compound & symmetry & case & experiment & theory & result \\
\hline
tetragonal BaTiO$_3$ & P4mm, tetragonal & +2.4% uniaxial strain parallel to [110] & unstrained BaTiO3 (P4mm): electronic permittivity 5.4, refractive index 2.365 (at 546 nm) & DFT-PBEsol & lowest zone-centre optic mode frequency (negative when imaginary) -203.3 cm⁻¹; mean high-frequency relative permittivity 6.350; orientationally averaged refractive index in the long-wavelength limit 2.520 \\
BiSbSe$_3$ & - & isolated sheet, biaxial strain ε$_∥$ = -1% & - & DFT-PBEsol & lowest zone-centre optic mode frequency (negative when imaginary) 46.66 cm⁻¹ \\
In$_3$PAsBi & Pm, monoclinic & - & - & MACE-MPA-0 (machine-learned potential) & lowest zone-centre optic mode frequency (negative when imaginary) 24.92 cm⁻¹ \\
Pb2GaSbO6 & P4/mmm & - & - & MACE-MPA-0 (machine-learned potential) & lowest zone-centre optic mode frequency (negative when imaginary) -66.08 cm⁻¹ \\